We ran WC on monoclinic Cd<sub>2</sub>AuAgCs<sub>2</sub>Se<sub>4</sub> in C2/m, monoclinic (remark: doubtful: it includes the strain energy of another functional's geometry) and found that its energy of mixing ΔE<sub>mix</sub> (reference states: CsAuCdSe<sub>2</sub> and CsAgCdSe<sub>2</sub>, both in space group Cmme) is -2.447 meV per atom.